Ge–H bond rupture by F⁻(aq) in the Ge model cluster GeH(GeH$_{3}$)F–H, associative pathway, 3 additional explicit waters, etchant concentration 1 mol/L by PBE0-D3(BJ)/SMD//B3LYP-D4 (remark: this method missed its lab check) -> ΔG(separated reactants → product complex) at 25 °C 12.4 kJ/mol
aqueous Si–N bond cleavage in Si(NHSiH$_{3}$)(NH$_{2}$)$_{2}$-NHSiH$_{3}$ (Si3N4 cluster model) by H2O with the assistance of NH$_{3}$, associative pathway, 3 additional explicit waters, etchant concentration 1 mol/L by ωB97M-V/SMD//B3LYP-D4 (remark: this method missed its lab check) -> complexation free energy at 25 °C (reactant complex minus separated reactants) 24.2 kJ/mol, ΔG at 25 °C from the separated reactants to the first transition state (Si–O bond formation with hydrogen transfer) 69.7 kJ/mol, G$_{rel}$ of the 1st intermediate (adduct, T = 25 °C, referenced to separated reactants) 68.5 kJ/mol, Gibbs free energy change from the separated reactants to the second intermediate, an adduct, at 25 °C 3.1 kJ/mol, Gibbs free energy change at 25 °C from the separated reactants to the third transition state (2 H transfers) 53.7 kJ/mol, free energy of adduct intermediate IM3 with respect to the isolated reactants at 25 °C 36.2 kJ/mol
GaN (P6$_{3}$mc, #186), S substituting for N at an a-type threading edge dislocation (TED), Burgers vector 1/3⟨11-20⟩, line along [0001], glide plane (1-100), core structure: 8 ring, one defect per 10.4 Å of line by r²SCAN (remark: not checked against measurements) -> (+1/0) transition level above the bulk valence band maximum for the defect at the dislocation core 1.47 eV, (0/-1) transition level above the bulk valence band maximum for the defect at the dislocation core 1.60 eV
non-crystalline InGaZnO$_{4}$ formed by cooling at 270 kelvin per picosecond, O atom (bonded to 2 In, 1 Ga and 1 Zn; to 2 In and 1 Ga without the defect; 2.79 Å from the defect) at an O vacancy with one H 3.0 Å away (charge -1; as H on metal; the missing O was bonded to 1 In, 1 Ga and 1 Zn; the metals nearest to the vacant site are Zn at 1.6 Å, In at 2.0 Å, Ga at 2.5 Å, Zn at 3.1 Å and Zn at 3.5 Å) by r²SCAN (remark: not checked against measurements; a learned potential made the glass; it may ionize in a larger cell; metals trap two of the electrons, and in HSE06 such forms are almost never as stable as charge +1; includes a lasting rearrangement of the glass; without the cell's charged background, about 0.2 eV higher per unit of positive charge; with the core hole its sign may differ) -> initial-state oxygen 1s core-electron binding energy minus its mean value in the film without defects -0.10 eV, initial-state O 1s core-level shift (CLS) from the same atom's binding energy in the pristine structure 0.23 eV
amorphous In-Ga-Zn oxide (In:Ga:Zn = 1:2:1), In atom (bonded to 5 O at 2.04 to 2.19 Å), defect-free, quenched sample 8 by r2SCAN with semicore states (remark: such values missed their lab check, which had only other elements; a learned potential made the glass) -> QCC C_Q for In-115 326 MHz
Rh(hfac)(CO)2 adsorbed on Rh(211) precovered with 10.1 H per nm², 1.78 nm² cell, hfac: hexafluoroacetylacetonate by rev-vdW-DF2 -> shortest bond from adsorbate Rh to surface Rh 2.69 Å, shortest adsorbate-to-substrate C–Rh bond distance 1.92 Å, shortest adsorbate-to-substrate O–Rh bond distance 2.22 Å, length of the longest Rh-C bond within the adsorbed species 2.08 Å, length of the longest C-O bond within the adsorbed species 1.38 Å, length of the longest Rh-O bond within the adsorbed species 2.25 Å
vapor-phase ligand metathesis of WH$_{2}$Br$_{3}$ with BH$_{3}$ giving WH$_{3}$Br$_{2}$ and BH$_{2}$Br by r2SCAN-D4//ωB97X-D3(BJ) (remark: not checked against measurements; strong spin-orbit coupling is left out) -> enthalpy of reaction at 298 K 28.3 kJ/mol
β-Si$_{3}$N$_{4}$(0001) (6.0 OH/nm², 6.0 NH/nm²), C atom (in C11H24N3Zr; bonded to H, 2 C and Zr; one of 5 alike) of reacted ZrCp(NMe2)3 (turned into C11H24N3Zr (with H from the slab, on O)), at a coverage of 0.67/nm² by PBEsol ΔSCF on r2SCAN+rVV10 geometries (remark: its lab check passed, but had no case like this; the surface is metastable, as it has a lower form; other products may be lower) -> C 1s binding energy (referenced to the vacuum level of the adsorbate-free surface, calibrated to one measured line) 289.85 eV
gaseous HfCp2(NH2)2, name: diamidobis(cyclopentadienyl)hafnium by binary-encounter-Bethe (BEB) theory on G0W0 levels//ωB97X-D3(BJ) (remark: not checked against measurements) -> 50 eV total electron ionisation (EI) cross-section 34.2 Å², 70 eV total electron ionisation (EI) cross-section 35.7 Å², 100 eV total electron ionisation (EI) cross-section 34.4 Å², 200 eV total electron ionisation (EI) cross-section 27.0 Å², 500 eV total electron ionisation (EI) cross-section 15.7 Å², 1000 eV total electron ionisation (EI) cross-section 9.51 Å²
gas-phase ion-pair formation e⁻ + Ti(OMe)4(AsH3) → Ti(OMe)4⁻ + AsH3⁺ + e⁻ by PBE0-D3(BJ)//ωB97X-D3(BJ) (remark: not checked against measurements) -> E$_{th}$ (thermochemical, 0 K) 9.49 eV
diamond-cubic Ge, C$_{Ge}$–N$_{Ge}$ center, lowest formation energy configuration for each q by HSE -> hydrostatic strain-induced shift in formation energy for charge state q = 0 at ΔV/V = -1.5% -258 meV, hydrostatic strain-induced shift in formation energy for charge state q = 0 at ΔV/V = +1.5% 243 meV, formation energy relative to the unstrained crystal at -2% biaxial strain in the (001) plane, most stable orientation, defect charge 0 -481 meV, formation energy relative to the unstrained crystal at +2% biaxial strain in the (001) plane, most stable orientation, defect charge 0 394 meV, ΔE$_{form}$ (-1% strain, uniaxial stress ∥ [110], q = 0, most stable orientation) -197 meV, ΔE$_{form}$ (+1% strain, uniaxial stress ∥ [110], q = 0, most stable orientation) 14 meV
CHCHCHCHCCH adsorbed on Ir(100) by RPBE//rev-vdW-DF2 (remark: the same calculation in rev-vdW-DF2 missed its lab check) -> energy of formation from CH$_{4}$(g) and H$_{2}$(g) 6.18 eV
O$_{2}$ on an initially clean (110) surface of IrO$_{2}$, adsorbed as the whole molecule, 0.83 per square nanometre by r2SCAN+rVV10 (remark: the program warned about an electronic state; the thin slab distorts) -> shortest O(adsorbate)-Ir(surface) bond length 2.00 Å, largest Δd(O-O) on adsorption 0.161 Å
ordered AlSb$_{0.5}$As$_{0.5}$ (P$\bar{4}$m2, #115), Co$_{Al}$, ordered alloy by HSE (remark: this method missed its lab check on levels) -> emission FWHM at 300 K for electron capture in charge state 0 0.24 eV
bare monoclinic WO3(001), ordered monolayer of the thiol C6HF5S (R-SH → RS* + H*, R = pentafluorophenyl, H* on a surface anion), 1.84 molecules per nm², 1 per cell by rev-vdW-DF2 (remark: this kind of calculation missed its lab check; such tilts were far too large; protons moved, so the layer isn't quite the equation's product) -> chain tilt with respect to the substrate normal 57 deg
zinc-blende GaAs, N$_{i}$, C2v-symmetric defect, net charge 0 by PBEsol at r2SCAN's lattice -> length of the N–As bond at the defect center in a supercell of 64 lattice sites with single-k-point sampling 1.808 Å
oxygen interstitial close to the amorphous HfO$_{2}$/amorphous InGaZnO$_{4}$ interface, 1.1 Å deep in amorphous InGaZnO$_{4}$ measured from interface 1, +2 state with 1 Hf, 1 O and 1 Zn neighbours, -2 state with 2 In and 1 Zn neighbours by HISS (remark: one site in one model; a metastable level in HSE06; includes a wider rearrangement of the stack; the defect moves or rebonds away from this site; not converged with the cell's size; the same calculation in HSE06 missed its lab check) -> (+2/+1) charge transition level above the VBM of amorphous InGaZnO$_{4}$ 1.93 eV, (+2/0) charge transition level above the VBM of amorphous InGaZnO$_{4}$ 1.78 eV, (0/-1) charge transition level above the VBM of amorphous InGaZnO$_{4}$ 1.30 eV
Cl/Si(100)-(2×1) at 1 ML, one Cl on every dimer atom, with 3.4 per nm² of the Cl exchanged for F, one impact of a neutral 25 eV Ar atom, incident at 0° to the surface normal, trajectory 1.55 Å from F (height 1.5 Å above the top) and 1.89 Å from a top-level Si, 0 K slab, depth zero at the host's highest atom and increasing inward by r2SCAN molecular dynamics (remark: one trajectory, not a mean) -> depth coordinate of the projectile at time 482.5 fs -4.27 Å
(111)-oriented SrZrO$_{3}$/BaZrO$_{3}$ perovskite superlattice, 1 and 1 cation planes in turn, stress-free, space group Pmn21, pseudocubic axes a ≤ b ≤ c, single domain at 0 K and fixed strain by LDA (remark: not checked against measurements; the cell is polar, so this may be a frozen ferroelectric's response) -> average total (electronic + ionic) dielectric constant 37.0, cross-plane static dielectric constant κ 39.5, static dielectric constant along a 37.4, ε$_{b}$(0) 36.9, static dielectric constant along c 36.9
Br at the Σ3 (111)[1$\bar{1}$0] symmetric tilt grain boundary of bcc Mo, solute on the roomiest Mo site, 0.69 nm² of boundary per solute atom by r²SCAN (remark: this method missed its lab check) -> segregation energy relative to a substitutional site in bulk Mo (negative = favorable segregation) -1.45 eV
intermediate in the gas-phase formation of Rh(C$_{2}$H$_{5}$)F$_{5}$ and Zn(C$_{2}$H$_{5}$)F from RhF$_{6}$ and Zn(C$_{2}$H$_{5}$)$_{2}$ via ligand exchange, quartet, whose only reacting bonds are the old Zn-C and the new Zn-F by ωB97X-D3(BJ) -> relative entropy at 298 K and 1 bar (vs. separated reactants) -104.5 J/(mol K), F···Zn separation in the shorter of the additional bonds joining the reactants 2.00 Å, F–Zn Mayer bond order (shorter extra bond linking the reactants) 0.31, d(F–Zn) of the longer extra bond linking the two reactants 2.09 Å, Mayer bond order of the longer additional F-Zn bond between the two reactants 0.23, sum of Hirshfeld atomic charges Σq over the fragment from reactant 1 -0.80 e
amorphous ternary oxide containing indium and zinc in a mole ratio of 1 to 2, O atom (bonded to 1 In and 3 Zn; 2.30 Å from the defect) at interstitial H (charge -1; as H on metal; nearest metals In at 1.8 Å, Zn at 1.9 Å, Zn at 2.1 Å, In at 2.9 Å and In at 2.9 Å) by r²SCAN (remark: not checked against measurements; a learned potential made the glass; usually not the lowest form at this charge; without the cell's charged background, about 0.2 eV higher per unit of positive charge; with the core hole its sign may differ) -> initial-state oxygen 1s core-electron binding energy minus its mean value in the film without defects -0.16 eV, initial-state O 1s core-level shift (CLS) from the same atom's binding energy in the pristine structure -0.13 eV
α-cristobalite SiO2(101) with 4.9 single silanols per nm², reaction Ta-O-H* + GaMe3 → Ta-O-GaMe2* + CH4 (next cycle's ligand exchange; following O-H* + TaCl5 → O-TaCl4* + HCl and then O-TaCl4* + H2O → O-TaCl3(OH)* + HCl and then O-TaCl3(OH)* + H2O → O-TaCl2(OH)2* + HCl and then O-TaCl2(OH)2* + H2O → O-TaCl(OH)3* + HCl and then O-TaCl(OH)3* + H2O → O-Ta(OH)4* + HCl; the grafted Ta is bonded to one O and one OH of the surface), 1.63 nm² cell by r2SCAN+rVV10 (remark: this method missed its lab check on barriers; other bonds change too) -> barrier height ΔE‡ referenced to the adsorbed reactant state 0.73 eV, ΔE‡ relative to separated reactants -0.32 eV, backward activation energy from the adsorbed product complex 1.66 eV
clean (001) face of ZrO$_{2}$ in the monoclinic phase, surface Zr atom (bonded to 4 O, and to 2 O of the adsorbate; 0.8 Å below the adsorbate-free surface's top heavy atom) beside reacted acetylacetone (enol) (split into C5H7O2 (on Zr) and H (on O)), at a coverage of 0.93/nm² by PBEsol ΔSCF on r2SCAN+rVV10 geometries (remark: its lab check passed, but had no case like this; the surface is metastable, as it has a lower form; other products may be lower; less sure for a transition metal in a compound) -> Zr 3d5/2 binding energy shift relative to the substrate peak -0.02 eV